DFT results

Si4GeSn3 (Cmm2) | r2SCAN+SOC | DOS near EF (about ±0.4 eV) 0.049 states/eV per atom
Zr2Zn3 (P4/mbm), neutral Zn vacancy (9-fold site), 30-atom cell | LDA | DOS near EF (about ±0.4 eV) 0.616 states/eV per atom
trigonal ordered PtS₀.₅Se₁.₅ (P3m1) | rev-vdW-DF2 | DOS near EF (about ±0.4 eV) 0.269 states/eV per atom
orthorhombic Au₃Ca₂Y (Cmmm), neutral Vac_{Ca}, 24-atom cell | vdW-DF2 | DOS near EF (about ±0.4 eV) 0.672 states/eV per atom
tetragonal BCo₂SiZr (I4mm), C_{B}, 1 in 5 | r2SCAN+SOC (remark: doubtful: the average over energy may be far from the value at the Fermi level itself, and can even change the other way) | DOS near EF (about ±0.4 eV) 0.468 states/eV per atom
triclinic Ba₂Sb₃Sn₂ (P1̄) | HSE06 | DOS near EF (about ±0.4 eV) 0.277 states/eV per atom
cubic Al₁₆CoRh₁₅ (Fm3̄m) | HSE06 | DOS near EF (about ±0.4 eV) 0.200 states/eV per atom
orthorhombic Se₈TaW₃ (Imm2) | HSE06+D3(BJ) | DOS near EF (about ±0.4 eV) 0.207 states/eV per atom
hexagonal ordered Sr₀.₅Ca₀.₅Pt₃Ga₂ (P6/mmm) | MS-PBEl (remark: doubtful) | DOS near EF (about ±0.4 eV) 0.239 states/eV per atom
A15 AuNb₃, As_{Nb}, 1 in 24 | HSE06 | DOS near EF (about ±0.4 eV) 0.797 states/eV per atom
tetragonal Ca₃Ir₄Sn₄ (I4̄2m) | HSE06 | DOS near EF (about ±0.4 eV) 0.395 states/eV per atom
tetragonal CoFe₂Pt₃ (P4/mmm) | r²SCAN | DOS near EF (about ±0.4 eV) 0.654 states/eV per atom | spin polarisation near the Fermi level -55.22 % | highest spin moment of any atom 3.180 μB
Ag5Cu4 (R3), Cd substituting for Ag (site 1 of 3), 1 in 20 | AM05 | DOS near EF (about ±0.4 eV) 0.285 states/eV per atom
tetragonal F₅PdRb₂ (P4/mmm), neutral Vac_{F} (6-fold site), 32-atom cell | TM | DOS near EF (about ±0.4 eV) 0.094 states/eV per atom
hexagonal Ge₃Zr₅ (P6₃/mcm) | rev-vdW-DF2 | DOS near EF (about ±0.4 eV) 0.543 states/eV per atom
tetragonal MgSn₂Y (I4̄2m), neutral Mgᵢ, 32-atom cell | r²SCAN | DOS near EF (about ±0.4 eV) 0.273 states/eV per atom
tetragonal Ag₃AlLa (I4mm), Ge_{Al}, 1 in 5 | BEEF-vdW | DOS near EF (about ±0.4 eV) 0.673 states/eV per atom
CeRhP (I41md) | HSE06 | DOS near EF (about ±0.4 eV) 0.571 states/eV per atom
monoclinic ordered ZrW₀.₅Mo₀.₅C₂ (P2/m), neutral Zr_{Mo}, 32-atom cell | r²SCAN | DOS near EF (about ±0.4 eV) 0.296 states/eV per atom
MnAl11Au (Cm) | TPSS | DOS near EF (about ±0.4 eV) 0.435 states/eV per atom
tetragonal Ge₄La₂MnZn₃ (P4̄m2) | r2SCAN+rVV10 | DOS near EF (about ±0.4 eV) 0.338 states/eV per atom | spin polarisation near the Fermi level -41.07 % | highest spin moment of any atom 3.922 μB
YNiP2 (I-4m2) | r²SCAN | DOS near EF (about ±0.4 eV) 0.322 states/eV per atom
hexagonal AuC₂GaTi₄ (P6̄m2), neutral Vac_{Ti} (site 2 of 2), 32-atom cell | r²SCAN (remark: doubtful: the average over energy may be far from the value at the Fermi level itself, and can even change the other way) | DOS near EF (about ±0.4 eV) 0.544 states/eV per atom
hexagonal AlAsN₂Ti₄ (P6̄m2), neutral Alᵢ, 32-atom cell | r²SCAN | DOS near EF (about ±0.4 eV) 0.457 states/eV per atom